{"compound": "cubic Sr2HfPtO6", "space_group": "Fm-3m", "system": "10 GPa", "method": "DFT-PBEsol", "photon energy at which the absorption coefficient reaches 10 μm⁻¹ [eV]": 4.419, "optical reflectance for 589 nm light [%]": 15.95, "real part of the complex refractive index at 589 nm": 2.330, "extinction coefficient at 589 nm": 0.000}
{"compound": "rock-salt indium monoantimonide", "system": "1 GPa", "method": "MVS", "electronic DOS in a window of about ±0.2 eV centered on the Fermi energy [states/eV per atom]": 0.576, "avg. Fermi velocity vF [10⁵ m/s]": 8.609}